Nb₂Rh₉Zn [P4/mmm, #123], neutral rhodium vacancy (site 1 of 4), 48-atom supercell by DFT-PBEsol => density of states within about 0.4 eV of the Fermi level 0.884 states/eV per atom
SrPt₂CuSi₂, (101̄0) slab, thickness: approx. 11 Å, indexing: ordered cell, substitution: Ni for outermost Pt by DFT-PBEsol => mean distance to the nearest neighbour 2.486 Å, height between the outermost atoms 9.479 Å, distance from a replaced site to the nearest atom of the rest of the film 2.143 Å
FeCo₄ [I4/m, #87], (1 1 0)-oriented surface, t_film = 13.2 Å by PET-OMat-S (machine-learned potential) => surface energy 2.52 J/m2
rock-salt PuTe, (1 1 0)-oriented surface, t_film = 4.3 Å by DFT-PBEsol => work function 3.44 eV
NaTl₂AlF₆ [Fm3̄m, #225] by DFT-HSE06 => calculated smallest direct gap 5.679 eV
Ge2STe [Pmc21], sheet, 4 layers by DFT (LDA) => calculated smallest direct gap 0.411 eV
MoCoNi₂ [I4/mmm, #139] by DFT-PBEsol => volume 11.3 Å³/atom
Pb₂SeTe [P2/m, #10], (1 1 0)-oriented surface, t_film = 11.5 Å by WC => electron affinity 3.95 eV
Y₄InGa₃Al₈ [I4/mmm, #139] by HSEsol => calculated band gap 0.00 eV
CoSeS [P2₁3, #198] by vdW-DF-cx => calculated band gap 0.00 eV
Hf₂ZrNbS₈ [P3m1, #156] by DFT-PBEsol => density of states within about 0.4 eV of the Fermi level 0.232 states/eV per atom
Y₃Sc₂InN₆ [Cmmm, #65], (0 1 0)-oriented surface, t_film = 7.1 Å by r²SCAN+D3(BJ)-ATM => calculated smallest direct gap 1.563 eV
TaSi [P2₁3, #198] by LDA (VWN) => calculated band gap 0.00 eV
Sc₄AgZn [P4/mmm, #123], (1 1 0)-oriented surface, t_film = 9.2 Å by DFT-HSE06 => density of states within about 0.2 eV of the Fermi level 0.731 states/eV per atom
Hf5RuRh4, (110) film, about 9 Å thick by HISS => calculated band gap 0.00 eV
LaIrPdGa₂ [P4/nmm, #129], (1 0 0)-oriented surface, t_film = 8.5 Å by r²SCAN+SOC => work function 3.80 eV
Cu₂GeS₃ [Imm2, #44], gold on the germanium site, 1-in-5 replacement by r²SCAN+rVV10 (remark: doubtful: it includes the strain energy of another functional's geometry) => substitution energy 1.39 eV
Mg2Zn3S5 [Imm2], (100) surface, 3.9 Å film by DFT (LDA) (remark: doubtful: it includes the strain energy of another functional's geometry) => surface energy 0.56 J/m2
K₈Na₃Tl₁₃ [R3̄m, #166] by DFT-PBEsol (remark: doubtful: the average over energy may be far from the value at the Fermi level itself, and can even change the other way) => density of states within about 0.4 eV of the Fermi level 0.462 states/eV per atom
Ga₄NAs₃ [Amm2, #38], neutral arsenic vacancy (site 2 of 2), 32-atom supercell by DFT-HSE06 => density of states within about 0.4 eV of the Fermi level 0.081 states/eV per atom
Sc₂InC [R3̄m, #166], tin on the indium site, 1-in-7 replacement by DFT-PBEsol => density of states within about 0.4 eV of the Fermi level 0.535 states/eV per atom
hexagonal ZnS, antimony on the zinc site, with 25% antimony by DFT-PBEsol (remark: doubtful) => net spin moment of the cell 0.265 μB, largest spin moment on one atom 0.053 μB
PtCu₄, (001) slab, ≈7 Å thick, Cu → Co substitution at the outermost Cu sites by DFT-HSE06 => calculated band gap 0.00 eV
Co₄B₆O₁₃ [I4̄3m, #217], copper on the cobalt site, 1-in-8 replacement by DFT-PBEsol (remark: not the ground state) => substitution energy 0.07 eV